monoclinic ZrO2 (space group P21/c), Si on Zr's site next to interstitial O, charge -2, on the O site with 3 Zr at 2.05 to 2.16 Å, atom: Zr with 8 O at 2.05 to 2.36 Å, 1.9 Å from the defect | HSE06 ΔSCF on r2SCAN geometries (remark: such values missed their lab check, which had only other elements) | Zr 3d XPS chemical shift relative to the defect-free host -0.50 eV